First-principles data

DFT-r2SCAN predicts that MgCoGe [P4/nmm] (-0.75% biaxial strain in the (001) plane) has a density of states within about 0.2 eV of the Fermi level of 0.449 states/eV per atom, an energy relative to the unstrained cell of 0.961 meV/atom and a mean in-plane stress, positive in tension of -1.613 GPa.

DFT-r2SCAN gives Mo2TaVC4 [R-3m] (on the lattice of Ti2TaVC4) a density of states within about 0.2 eV of the Fermi level of 0.517 states/eV per atom.

TPSS predicts that L12 PtCu3 has a density of states within about 0.2 eV of the Fermi level of 0.479 states/eV per atom and a mean Fermi velocity of 5.616 10⁵ m/s.

mBEEF predicts that SrAuAg [P-6m2] has a density of states within about 0.2 eV of the Fermi level of 0.331 states/eV per atom and a mean Fermi velocity of 7.623 10⁵ m/s.

rVV10 gives WReS3Te [P3m1] a density of states within about 0.2 eV of the Fermi level of 0.395 states/eV per atom, a shear modulus (Hill average) of 30.81 GPa, a Young's modulus (Hill average) of 77.47 GPa, an elastic constant C11 of 175.8 GPa, an elastic constant C12 of 34.35 GPa and an elastic constant C13 of 18.90 GPa.

DFT-r2SCAN gives Sn3Pb2Si3 [Amm2] a density of states within about 0.2 eV of the Fermi level of 0.102 states/eV per atom.

DFT-HSE06 predicts that TiPtS2Te2 [P3m1] has a density of states within about 0.2 eV of the Fermi level of 0.229 states/eV per atom, a spin polarisation near the Fermi level of 54.60 % and a largest spin moment on one atom of 0.259 μB.

DFT-r2SCAN gives alpha-NbPd3 (+3.6% shear strain between [110] and [001]) a density of states within about 0.2 eV of the Fermi level of 0.451 states/eV per atom, a mean Fermi velocity of 4.748 10⁵ m/s, an energy relative to the unstrained cell of 6.951 meV/atom and a shear stress of 4.058 GPa.

DFT-r2SCAN gives Ta2Fe2Ir3Rh [Fmmm] a density of states within about 0.2 eV of the Fermi level of 0.541 states/eV per atom, a spin polarisation near the Fermi level of -40.33 % and a largest spin moment on one atom of 2.838 μB.

HISS gives Ba2AgCu [R3m] (-3% biaxial strain in the (11-20) plane, other dimensions held) a density of states within about 0.2 eV of the Fermi level of 0.607 states/eV per atom, a mean Fermi velocity of 4.308 10⁵ m/s, an energy relative to the unstrained cell of 8.477 meV/atom and a mean in-plane stress, positive in tension of -1.200 GPa.

LDA (VWN) gives Zr4CN3 [Pm-3m] a density of states within about 0.2 eV of the Fermi level of 0.295 states/eV per atom.

HSE12 predicts that Co3Zn [P-6m2] has a density of states within about 0.2 eV of the Fermi level of 0.322 states/eV per atom, a spin polarisation near the Fermi level of -37.34 % and a largest spin moment on one atom of 2.252 μB.

SOGGA predicts that SnSiGe2 [Fmm2] (+4.5% biaxial strain in the (010) plane, other dimensions held) has a density of states within about 0.2 eV of the Fermi level of 0.087 states/eV per atom, an energy relative to the unstrained cell of 41.29 meV/atom and a mean in-plane stress, positive in tension of 5.240 GPa.

DFT-PBEsol predicts that Y2SnS [R-3m] (on the lattice of Y2GeS) has a density of states within about 0.2 eV of the Fermi level of 0.488 states/eV per atom and a mean Fermi velocity of 3.648 10⁵ m/s.

DFT-r2SCAN predicts that V3PtGeSi3 [P4mm] has a density of states within about 0.2 eV of the Fermi level of 0.708 states/eV per atom.

MS2 predicts that NbPdGe [P63mc] (on the lattice of HfPdGe) has a density of states within about 0.2 eV of the Fermi level of 0.831 states/eV per atom.

DFT (LDA) predicts that TaNiCu [P-6m2] has a density of states within about 0.2 eV of the Fermi level of 0.648 states/eV per atom and a mean Fermi velocity of 4.604 10⁵ m/s.

DFT-PBEsol gives AuLiIn2O4 [P-6m2] (at 4 GPa) a density of states within about 0.2 eV of the Fermi level of 0.122 states/eV per atom.

MS1 predicts that Hf4SnC2Se [P-6m2] has a density of states within about 0.2 eV of the Fermi level of 0.306 states/eV per atom.

MS2 gives MgAgZn2 [P4/mmm] a density of states within about 0.2 eV of the Fermi level of 0.300 states/eV per atom and a mean Fermi velocity of 11.55 10⁵ m/s.

optPBE-vdW gives Ti2VRh [P4/mmm] a density of states within about 0.2 eV of the Fermi level of 1.082 states/eV per atom and a mean Fermi velocity of 3.191 10⁵ m/s.

PBEsol+SOC predicts that HfAg5 [P4/mmm] (+1% biaxial strain in the (001) plane) has a density of states within about 0.2 eV of the Fermi level of 0.557 states/eV per atom.

TM predicts that Hf4PdHg [P4/mmm] has a density of states within about 0.2 eV of the Fermi level of 0.654 states/eV per atom.

DFT-r2SCAN predicts that InAl3N3Sb [Pm] has a density of states within about 0.2 eV of the Fermi level of 0.176 states/eV per atom.